Simulation summary

According to PBEsol, VMg2O4 (C2/m, monoclinic) has an average of the 4 shortest interatomic distances from the Mg site of 1.990 Å. According to r2SCAN, Ag2MgGeSeTe3 (Cm) has an average of the 4 shortest interatomic distances from the Mg site of 2.789 Å. According to r2SCAN, Zn2Mg2Se3Te (Cm, monoclinic) has an average of the 4 shortest interatomic distances from the Mg site of 2.595 Å. At the r2SCAN level, ZnMg3Se3Te (Pm, monoclinic) shows an average of the 4 shortest interatomic distances from the Mg site of 2.618 Å. According to HSE06, MgZn3Se2STe (Cm) has an average of the 4 shortest interatomic distances from the Mg site of 2.578 Å. According to HSE06, MgCu2SiS4 (Pc, monoclinic) has an average of the 4 shortest interatomic distances from the Mg site of 2.442 Å.